Task: estimate the Slack's formula on r²SCAN's elastic constants result for zircon-type ZrSiO$_{4}$.
Answer: lattice thermal conductivity at 300 K by Slack's formula 15.49 W/(m K)
Experimentally, it has a thermal conductivity of 5.02 W/(m K) (zircon, ceramic, 298 K).

Task: estimate the the Boltzmann equation for a metal (r²SCAN, scaled by Ziman's formula, with PBEsol's spin-orbit correction) result for TiWB$_{2}$ (space group Pmc2$_{1}$) (spin-orbit: if heavy).
Answer: phonon-limited resistivity at 77 K by Ziman's formula in r2SCAN, with any correction for spin-orbit coupling 1.16 μΩ cm